Simulation summary

| compound | space group | system | functional | remark | result |
|---|---|---|---|---|---|
| WHfC (112̄0) surface | P3m1, no. 156 | 7.7 Å thick | DFT (PBE) | - | work function 3.50 eV |
| ordered Si₁.₅Ge₀.₅C | C2, no. 5 | - | DFT (PBEsol) | - | volume 13.4 Å³ per atom |
| Pt₂Pd₄Si₃ | Amm2, no. 38 | - | DFT (PBE) | - | volume 14.6 Å³ per atom |
| ordered AlSe₀.₅S₀.₅ | Pmn2₁, no. 31 | neutral aluminum vacancy (next to 1 Al and 3 S), 32-atom supercell | DFT (PBE) | - | mean outward shift of the defect site's first shell of neighbours 0.143 Å; largest shift of a host atom 0.782 Å |
| ScGeSbTe₄ | R3m, no. 160 | tin at the antimony position, substituted fraction x = 1/4 | r²SCAN+rVV10 | - | density of states within about 0.4 eV of the Fermi level 0.114 states/eV per atom |
| spinel Ti₂CuS₄ | Fd3̄m, no. 227 | arsenic at the sulfur position, doped with 12.5% arsenic | DFT (PBE) | doubtful | density of states within about 0.4 eV of the Fermi level 0.403 states/eV per atom |
| SnInNi₂ (110) surface | Fm3̄m, no. 225 | 9.0 Å thick | vdW-DF-C09 | - | surface energy 1.08 J/m² |
| Al₃Ga₂InP₆ | Cm, no. 8 | - | GFN1-xTB (tight binding) | - | volume 22.4 Å³ per atom |
| TaLaBa₂O₆ | C2/m, no. 12 | silver at the barium position, substituted fraction x = 1/8 | HSE06+D3(BJ) | - | theoretical widest gap near the Fermi level 3.558 eV; theoretical gap between filled and empty levels 1.553 eV; net spin moment of the cell 1 μB; largest spin moment on one atom 0.336 μB |
| NiFe₅CoMn | P4/mmm, no. 123 | - | DFT (PBE) | - | theoretical band gap 0.00 eV |
| Al₉NiFeBa | P6̄m2, no. 187 | - | DFT (PBE) | doubtful: it includes the strain energy of another functional's geometry | formation energy -0.37 eV per atom |
| BiSbN2F2 | C2/c | - | PBE+D3(BJ) | - | mean spacing of the layers 5.878 Å |
| C15 Co₂Ti | - | neutral cobalt antisite on the titanium site, 24-atom supercell | DFT (r2SCAN) | - | mean outward shift of the defect site's first shell of neighbours -0.045 Å; largest shift of a host atom 0.176 Å |
| Al2CS | R3m | (11-20) surface, 13.8 Å film | HSE06@PBE | - | theoretical band gap 1.69 eV |
| GaAg₂Sr | R3̄m, no. 166 | calcium at the strontium position, doped with 25% calcium | DFT (PBEsol) | - | density of states within about 0.4 eV of the Fermi level 0.474 states/eV per atom |
| RuRhAl2 | Pm | neutral Rh vacancy (site 1 of 3), 24-atom cell, from the pure elements | PET-MAD-S 1.6 (machine-learned potential) | - | formation energy 2.75 eV |